Relaxed structures from a DFT study of interstitial Be at the Sb core of the 90° Shockley partial in GaSb (F-43m)

They can include metastable forms and reference structures, such as a clean host or a free molecule. Learned potentials proposed many of the starting structures, and made any amorphous part.

The defect in the dipole's cell (BeGa288Sb288, charge -1, net moment 1 μB), relaxed in r2SCAN:
577
Lattice="21.2393 -21.3152 0.0118 23.7565 21.3152 -0.032 0 0 17.3492" pbc="T T T"
Sb 22.129 -18.209 0.016
Ga 24.603 -17.316 0.014
Sb 24.491 -14.66 0.009
Sb 16.996 -14.622 0.007
Ga 19.501 -13.741 0.012
Ga 26.955 -13.732 0.002
Sb 11.887 -11.097 0.014
Sb 19.451 -11.079 0.009
Sb 26.908 -11.095 0
Ga 21.958 -10.202 0.006
Sb 21.978 -7.542 0.008
Ga 31.872 -6.77 0.011
Ga 24.483 -6.656 0.003
Ga 9.303 -6.626 0.016
Ga 16.979 -6.64 0
Sb 31.924 -4.154 0
Sb 9.211 -3.961 0.02
Sb 24.594 -3.996 0.004
Sb 39.15 -4.013 0.032
Ga 4.15 -3.108 0.02
Ga 19.646 -3.101 0.001
Ga 27.101 -3.097 -0.006
Sb 19.999 -0.454 0.002
Sb 33.92 -0.542 -0.001
Sb 41.35 -0.446 -0.014
Ga 1.248 0.448 0.043
Ga 38.846 0.457 0.007
Sb 22.86 3.108 -0.001
Sb 38.381 3.104 -0.013
Sb 15.522 3.239 0.001
Ga 33.161 3.826 0.023
Ga 25.393 4.004 -0.003
Ga 40.871 4.033 -0.019
Ga 17.998 4.068 0.002
Sb 33.133 6.543 0.003
Sb 18.068 6.701 0.004
Sb 25.509 6.662 -0.003
Ga 28.039 7.528 0.001
Ga 35.644 7.522 -0.014
Ga 20.552 7.58 -0.003
Sb 20.572 10.228 0.002
Sb 28.071 10.196 -0.003
Ga 15.598 11.091 0.026
Ga 23.061 11.116 -0.007
Ga 30.591 11.077 0.006
Sb 23.019 13.771 -0.007
Sb 30.559 13.751 -0.007
Ga 18.02 14.65 0.009
Ga 25.515 14.655 -0.011
Sb 25.41 17.312 -0.014
Ga 20.374 18.208 -0.001
Ga 34.346 -3.135 0.072
Sb 3.787 -0.45 0.104
Ga 8.605 0.428 0.08
Sb 15.555 13.735 0.066
Ga 14.943 0.682 0.344
Ga 12.657 0.667 1.343
Be 35.344 0.505 1.721
Sb 13.223 -3.861 2.004
Sb 11.884 3.16 2.025
Sb 30.631 -11.093 2.143
Ga 13.17 -6.55 2.094
Ga 15.85 -3.043 2.143
Sb 37.533 -0.422 2.12
Ga 26.237 0.455 2.112
Sb 34.552 2.872 2.137
Ga 7.04 4.054 2.123
Ga 14.293 4.154 2.133
Ga 9.425 7.596 2.097
Sb 18.4 -18.183 2.181
Ga 20.887 -17.293 2.185
Sb 20.761 -14.64 2.179
Sb 28.199 -14.622 2.154
Ga 15.705 -13.753 2.179
Ga 23.251 -13.76 2.175
Sb 15.672 -11.076 2.169
Sb 23.197 -11.106 2.172
Ga 33.133 -10.271 2.163
Ga 10.627 -10.171 2.188
Ga 18.191 -10.188 2.181
Ga 25.683 -10.216 2.173
Sb 25.691 -7.568 2.173
Sb 33.108 -7.646 2.167
Sb 10.634 -7.472 2.178
Sb 18.212 -7.52 2.187
Ga 28.181 -6.704 2.163
Ga 35.545 -6.667 2.241
Ga 20.738 -6.649 2.179
Sb 28.25 -4.057 2.165
Sb 5.458 -3.976 2.196
Sb 20.853 -3.988 2.186
Ga 30.746 -3.249 2.163
Ga 23.377 -3.091 2.17
Ga 37.905 -3.065 2.187
Ga 7.963 -3.024 2.232
Sb 30.997 -0.599 2.157
Sb 16.406 -0.428 2.243
Sb 23.694 -0.441 2.165
Ga 18.894 0.454 2.202
Ga 42.534 0.479 2.152
Sb 4.605 3.099 2.172
Sb 19.151 3.11 2.172
Sb 26.648 3.096 2.155
Ga 29.239 3.931 2.156
Ga 21.648 4.008 2.169
Ga 37.054 3.96 2.166
Sb 29.315 6.612 2.158
Sb 36.945 6.636 2.153
Sb 21.766 6.666 2.165
Sb 14.356 6.764 2.167
Ga 31.871 7.458 2.179
Ga 16.847 7.58 2.171
Ga 24.267 7.562 2.163
Sb 16.85 10.215 2.179
Sb 24.306 10.222 2.162
Sb 31.882 10.165 2.167
Ga 19.325 11.113 2.167
Ga 26.815 11.109 2.16
Sb 19.278 13.761 2.165
Sb 26.789 13.773 2.16
Ga 21.757 14.652 2.161
Ga 29.298 14.672 2.163
Sb 21.645 17.304 2.154
Ga 24.118 18.197 2.15
Sb 23.792 20.857 2.162
Sb 35.467 -4.01 2.297
Ga 5.096 0.455 2.256
Sb 7.685 -0.36 2.419
Ga 33.471 0.005 2.831
Sb 12.668 -0.379 3.872
Ga 12.075 -2.975 4.227
Ga 38.819 0.486 4.225
Ga 10.68 4.11 4.225
Sb 24.488 -14.66 4.345
Sb 17.001 -14.628 4.345
Ga 26.965 -13.773 4.338
Ga 19.505 -13.747 4.348
Sb 19.455 -11.089 4.344
Sb 26.904 -11.129 4.337
Ga 29.385 -10.261 4.32
Ga 14.395 -10.16 4.329
Ga 21.959 -10.211 4.343
Sb 21.979 -7.554 4.342
Sb 29.365 -7.634 4.334
Sb 14.405 -7.466 4.303
Ga 31.865 -6.859 4.338
Ga 24.478 -6.662 4.34
Sb 31.831 -4.248 4.345
Sb 24.582 -4.007 4.337
Sb 39.184 -4.009 4.318
Ga 27.085 -3.124 4.334
Sb 27.33 -0.469 4.323
Sb 41.335 -0.438 4.311
Ga 29.822 0.401 4.284
Ga 1.26 0.457 4.338
Sb 30.483 3 4.335
Sb 15.441 3.105 4.276
Sb 22.869 3.109 4.334
Sb 38.384 3.124 4.336
Sb 8.214 3.227 4.326
Ga 33.179 3.72 4.337
Ga 17.925 3.994 4.333
Ga 25.402 4.004 4.32
Ga 40.884 4.031 4.322
Sb 33.138 6.473 4.34
Sb 18.038 6.65 4.335
Sb 10.664 6.739 4.25
Sb 25.522 6.669 4.324
Ga 20.526 7.546 4.331
Ga 28.052 7.546 4.314
Ga 35.641 7.498 4.325
Ga 13.136 7.607 4.335
Sb 13.123 10.229 4.339
Sb 20.557 10.2 4.328
Sb 28.095 10.222 4.32
Ga 15.61 11.085 4.341
Ga 23.046 11.098 4.33
Ga 30.622 11.122 4.321
Sb 23.008 13.754 4.327
Sb 30.624 13.816 4.322
Ga 25.501 14.64 4.325
Ga 18.036 14.652 4.329
Sb 25.385 17.296 4.321
Ga 20.401 18.216 4.32
Sb 22.137 -18.205 4.354
Ga 24.612 -17.309 4.354
Sb 11.883 -11.115 4.351
Ga 16.951 -6.605 4.355
Ga 9.387 -6.506 4.355
Sb 17.035 -3.933 4.365
Sb 9.411 -3.794 4.359
Ga 4.116 -3.121 4.352
Ga 19.606 -3.081 4.352
Sb 3.768 -0.461 4.355
Sb 19.965 -0.433 4.428
Ga 15.151 0.433 4.392
Ga 22.507 0.461 4.366
Sb 15.578 13.721 4.353
Ga 34.238 -3.3 4.56
Ga 8.797 0.66 4.693
Sb 33.674 -0.773 5.354
Ga 11.078 0.653 5.697
Sb 31.004 -0.718 6.368
Sb 37.716 -0.479 6.415
Sb 11.828 3.142 6.372
Ga 9.434 7.573 6.441
Sb 18.391 -18.196 6.528
Ga 20.881 -17.304 6.528
Sb 20.755 -14.648 6.522
Sb 28.195 -14.617 6.522
Ga 23.247 -13.77 6.519
Ga 15.719 -13.736 6.509
Sb 15.678 -11.067 6.495
Sb 23.188 -11.115 6.515
Sb 30.633 -11.107 6.486
Ga 33.12 -10.252 6.52
Ga 10.624 -10.176 6.515
Ga 18.198 -10.193 6.51
Ga 25.676 -10.23 6.505
Sb 25.676 -7.585 6.511
Sb 33.11 -7.629 6.528
Sb 10.63 -7.479 6.521
Sb 18.223 -7.531 6.506
Ga 20.744 -6.655 6.51
Ga 28.166 -6.736 6.506
Ga 13.164 -6.555 6.492
Sb 28.196 -4.1 6.517
Sb 5.431 -4.012 6.509
Sb 20.86 -3.997 6.506
Sb 13.209 -3.863 6.483
Ga 30.678 -3.323 6.505
Ga 7.923 -3.054 6.507
Ga 23.383 -3.1 6.508
Ga 37.971 -3.145 6.499
Sb 23.712 -0.45 6.522
Ga 26.211 0.478 6.504
Ga 42.562 0.469 6.47
Sb 4.604 3.11 6.513
Sb 19.125 3.1 6.508
Sb 26.63 3.113 6.493
Ga 14.312 4.01 6.462
Ga 21.638 3.996 6.498
Ga 29.201 3.977 6.47
Ga 37.086 4.002 6.52
Ga 7.05 4.064 6.523
Sb 29.297 6.644 6.485
Sb 14.337 6.66 6.482
Sb 21.759 6.658 6.499
Sb 36.966 6.665 6.498
Ga 16.818 7.549 6.498
Ga 24.266 7.548 6.493
Ga 31.852 7.479 6.477
Sb 16.837 10.194 6.507
Sb 24.301 10.208 6.495
Sb 31.874 10.178 6.484
Ga 19.32 11.087 6.493
Ga 26.811 11.088 6.49
Sb 19.284 13.736 6.483
Sb 26.776 13.751 6.489
Ga 21.759 14.648 6.495
Ga 29.283 14.642 6.484
Sb 21.653 17.303 6.488
Ga 24.128 18.203 6.493
Sb 23.849 20.871 6.497
Ga 35.602 -6.811 6.566
Sb 35.584 -4.187 6.618
Ga 15.801 -3.002 6.558
Sb 7.343 -0.437 6.614
Ga 4.864 0.447 6.563
Ga 18.661 0.46 6.589
Sb 34.571 3.051 6.602
Sb 16.061 -0.342 6.742
Ga 35.31 0.509 6.965
Sb 11.074 -0.412 8.205
Sb 14.439 -7.515 8.64
Ga 11.706 -3.005 8.554
Sb 27.465 -0.458 8.621
Sb 41.396 -0.461 8.645
Ga 30.02 0.444 8.589
Ga 38.896 0.416 8.585
Sb 30.468 3.074 8.631
Ga 10.693 4.086 8.559
Sb 10.654 6.712 8.608
Ga 13.137 7.557 8.647
Sb 22.141 -18.208 8.697
Ga 24.612 -17.31 8.692
Sb 24.5 -14.653 8.686
Sb 16.983 -14.637 8.686
Ga 19.492 -13.75 8.69
Ga 26.964 -13.72 8.679
Sb 11.882 -11.1 8.69
Sb 19.444 -11.088 8.686
Sb 26.923 -11.08 8.676
Ga 14.405 -10.194 8.667
Ga 21.952 -10.207 8.683
Ga 29.414 -10.212 8.655
Sb 29.423 -7.569 8.671
Sb 21.972 -7.547 8.685
Ga 24.477 -6.659 8.682
Ga 31.919 -6.713 8.691
Ga 9.301 -6.625 8.688
Ga 16.976 -6.643 8.677
Sb 31.962 -4.066 8.69
Sb 39.207 -4.084 8.652
Sb 9.209 -3.96 8.694
Sb 17.093 -3.982 8.672
Sb 24.58 -3.998 8.687
Ga 4.151 -3.113 8.695
Ga 19.641 -3.101 8.681
Ga 27.086 -3.105 8.682
Sb 19.995 -0.452 8.683
Ga 1.269 0.45 8.734
Ga 22.507 0.465 8.673
Sb 8.277 3.104 8.66
Sb 22.859 3.111 8.672
Sb 38.37 3.056 8.68
Sb 15.523 3.238 8.674
Ga 33.079 3.9 8.693
Ga 25.392 4.007 8.666
Ga 40.863 4.018 8.671
Ga 17.998 4.072 8.674
Sb 33.104 6.591 8.667
Sb 18.066 6.706 8.671
Sb 25.508 6.665 8.667
Ga 28.037 7.531 8.663
Ga 35.635 7.518 8.662
Ga 20.552 7.581 8.668
Sb 13.128 10.183 8.656
Sb 20.57 10.229 8.669
Sb 28.068 10.197 8.664
Ga 15.614 11.043 8.691
Ga 23.062 11.111 8.665
Ga 30.591 11.07 8.659
Sb 15.589 13.674 8.726
Sb 30.558 13.746 8.658
Sb 23.02 13.766 8.665
Ga 18.053 14.591 8.658
Ga 25.516 14.649 8.662
Sb 25.411 17.307 8.66
Ga 20.407 18.189 8.661
Ga 34.469 -3.272 8.818
Sb 3.8 -0.454 8.788
Ga 8.603 0.425 8.756
Ga 14.944 0.681 9.018
Sb 35.019 -0.698 9.326
Ga 12.658 0.666 10.016
Sb 37.618 -0.644 10.646
Sb 13.222 -3.858 10.678
Sb 11.884 3.157 10.7
Sb 28.198 -14.625 10.83
Ga 23.254 -13.756 10.85
Sb 15.652 -11.107 10.845
Sb 23.203 -11.101 10.847
Sb 30.628 -11.102 10.82
Ga 33.127 -10.289 10.833
Ga 25.691 -10.204 10.847
Sb 33.111 -7.667 10.841
Sb 25.708 -7.553 10.845
Ga 28.202 -6.674 10.836
Ga 13.169 -6.547 10.768
Sb 28.291 -4.02 10.838
Ga 38.006 -3.259 10.843
Ga 15.849 -3.04 10.819
Sb 31.058 -0.504 10.787
Sb 23.701 -0.44 10.846
Ga 26.249 0.46 10.808
Ga 42.526 0.469 10.83
Sb 4.609 3.096 10.849
Sb 19.152 3.117 10.847
Sb 26.638 3.104 10.83
Ga 36.944 3.85 10.829
Ga 21.651 4.014 10.847
Ga 29.216 3.957 10.836
Ga 7.042 4.051 10.799
Ga 14.294 4.15 10.808
Sb 29.302 6.633 10.832
Sb 36.893 6.563 10.824
Sb 21.764 6.672 10.842
Sb 14.359 6.758 10.841
Ga 9.424 7.588 10.772
Ga 16.852 7.57 10.848
Ga 24.27 7.562 10.84
Sb 24.305 10.222 10.839
Sb 31.871 10.195 10.837
Ga 19.33 11.102 10.844
Ga 26.815 11.104 10.835
Sb 19.285 13.747 10.846
Sb 26.787 13.769 10.836
Ga 21.762 14.64 10.837
Ga 29.299 14.664 10.836
Sb 21.651 17.292 10.832
Ga 24.122 18.191 10.828
Sb 23.788 20.851 10.842
Sb 18.407 -18.193 10.858
Ga 20.894 -17.294 10.862
Sb 20.762 -14.641 10.853
Ga 15.663 -13.796 10.853
Ga 10.624 -10.163 10.861
Ga 18.175 -10.207 10.856
Sb 10.632 -7.466 10.852
Sb 18.203 -7.534 10.863
Ga 35.589 -6.828 10.929
Ga 20.729 -6.656 10.856
Sb 5.457 -3.983 10.872
Sb 20.846 -3.992 10.864
Ga 30.79 -3.163 10.857
Ga 23.37 -3.091 10.853
Ga 7.961 -3.027 10.908
Sb 16.406 -0.425 10.92
Ga 5.1 0.452 10.938
Ga 18.893 0.46 10.881
Sb 34.288 3.007 10.905
Ga 31.846 7.502 10.851
Sb 16.856 10.2 10.861
Sb 35.569 -4.205 10.999
Sb 7.687 -0.362 11.098
Ga 33.515 0.446 11.136
Sb 12.668 -0.378 12.546
Ga 12.075 -2.973 12.902
Sb 41.253 -0.459 12.943
Ga 38.683 0.448 12.936
Ga 10.681 4.105 12.899
Sb 10.663 6.733 12.925
Sb 22.143 -18.207 13.028
Ga 24.617 -17.307 13.028
Sb 24.49 -14.658 13.019
Sb 16.981 -14.65 13.015
Ga 19.491 -13.76 13.018
Ga 26.967 -13.768 13.012
Sb 11.884 -11.105 13.021
Sb 19.449 -11.098 13.016
Sb 26.909 -11.122 13.01
Ga 29.389 -10.25 12.994
Ga 14.395 -10.156 13.001
Ga 21.956 -10.214 13.015
Sb 21.983 -7.554 13.014
Sb 29.376 -7.619 13.004
Sb 14.406 -7.462 12.976
Ga 31.874 -6.839 13.004
Ga 24.484 -6.655 13.011
Ga 16.951 -6.604 13.029
Ga 9.387 -6.504 13.031
Sb 31.879 -4.224 13.004
Sb 39.205 -4.056 13.047
Sb 24.598 -3.999 13.008
Sb 17.034 -3.931 13.04
Sb 9.411 -3.793 13.035
Ga 4.114 -3.126 13.029
Ga 19.605 -3.078 13.028
Ga 27.103 -3.103 13.004
Sb 3.761 -0.465 13.033
Sb 27.396 -0.453 12.999
Ga 29.912 0.411 12.97
Ga 1.25 0.452 13.019
Ga 22.516 0.463 13.047
Sb 30.45 3.044 13.025
Sb 15.442 3.106 12.953
Sb 22.873 3.112 13.013
Sb 38.337 3.095 12.986
Sb 8.215 3.223 13.001
Ga 17.927 3.997 13.012
Ga 25.407 4.004 13.008
Ga 40.857 4.005 12.98
Sb 33.099 6.596 13.046
Sb 18.038 6.652 13.019
Sb 25.522 6.669 13.004
Ga 28.052 7.549 13.003
Ga 35.637 7.51 12.999
Ga 13.135 7.599 13.008
Ga 20.526 7.551 13.013
Sb 13.122 10.218 13.011
Sb 20.554 10.206 13.016
Sb 28.093 10.224 13.001
Ga 15.618 11.045 13.037
Ga 23.046 11.098 13.01
Ga 30.618 11.128 13.006
Sb 23.005 13.754 13.011
Sb 30.623 13.819 13.001
Ga 18.046 14.614 13.025
Ga 25.499 14.637 13.004
Sb 25.382 17.293 13.002
Ga 20.405 18.203 12.998
Ga 34.304 -3.287 13.139
Sb 19.97 -0.43 13.104
Ga 15.15 0.434 13.068
Ga 33.064 3.907 13.08
Sb 15.595 13.67 13.075
Ga 8.8 0.657 13.371
Sb 33.837 -0.689 13.508
Ga 11.079 0.653 14.375
Sb 31.228 -0.67 14.992
Sb 11.829 3.142 15.048
Ga 42.487 0.459 15.134
Ga 14.312 4.012 15.139
Ga 9.433 7.572 15.112
Sb 18.381 -18.197 15.187
Ga 20.875 -17.306 15.191
Sb 20.752 -14.649 15.191
Sb 28.195 -14.618 15.195
Ga 23.246 -13.766 15.189
Ga 15.72 -13.732 15.182
Sb 15.681 -11.063 15.165
Sb 23.193 -11.109 15.186
Sb 30.631 -11.109 15.158
Ga 33.118 -10.254 15.186
Ga 10.627 -10.171 15.192
Ga 18.201 -10.19 15.182
Ga 25.681 -10.217 15.176
Sb 25.691 -7.567 15.18
Sb 33.099 -7.634 15.195
Sb 10.633 -7.475 15.195
Sb 18.227 -7.528 15.177
Ga 35.577 -6.771 15.238
Ga 20.749 -6.652 15.181
Ga 28.183 -6.699 15.173
Ga 13.165 -6.551 15.166
Sb 28.249 -4.053 15.176
Sb 5.431 -4.012 15.186
Sb 20.868 -3.995 15.177
Sb 13.21 -3.86 15.157
Ga 30.747 -3.269 15.167
Ga 37.933 -3.153 15.193
Ga 7.924 -3.054 15.183
Ga 23.394 -3.097 15.179
Ga 15.801 -3 15.232
Sb 37.688 -0.489 15.173
Sb 23.74 -0.449 15.193
Ga 4.864 0.446 15.235
Ga 26.252 0.467 15.185
Sb 4.605 3.109 15.187
Sb 19.127 3.1 15.184
Sb 26.638 3.11 15.183
Sb 34.557 3.067 15.196
Ga 21.639 3.996 15.176
Ga 29.206 3.977 15.184
Ga 37.063 4.012 15.178
Ga 7.05 4.063 15.196
Sb 29.299 6.646 15.179
Sb 14.336 6.662 15.159
Sb 21.76 6.658 15.178
Sb 36.968 6.674 15.165
Ga 16.818 7.547 15.187
Ga 24.267 7.548 15.173
Ga 31.842 7.515 15.208
Sb 16.836 10.192 15.211
Sb 24.302 10.208 15.175
Sb 31.87 10.203 15.183
Ga 19.316 11.095 15.187
Ga 26.812 11.088 15.172
Sb 19.275 13.746 15.199
Sb 26.777 13.751 15.169
Ga 29.283 14.642 15.165
Ga 21.751 14.654 15.178
Sb 21.64 17.311 15.181
Ga 24.118 18.206 15.172
Sb 23.801 20.869 15.159
Sb 35.528 -4.145 15.289
Sb 7.343 -0.438 15.29
Ga 18.661 0.46 15.262
Sb 16.061 -0.34 15.417
Ga 35.259 0.494 15.356
Sb 11.075 -0.412 16.881
Ga 11.707 -3.006 17.229
Ga 30.113 0.409 17.218
Ga 10.694 4.091 17.234
Ga 14.409 -10.189 17.339
Ga 29.395 -10.235 17.326
Sb 29.385 -7.602 17.341
Sb 14.442 -7.512 17.312
Sb 17.097 -3.98 17.344
Sb 27.511 -0.458 17.306
Ga 22.513 0.461 17.336
Sb 8.278 3.107 17.335
Sb 30.522 3.051 17.321
Sb 10.654 6.718 17.282
Ga 13.137 7.568 17.322
Sb 13.124 10.196 17.331
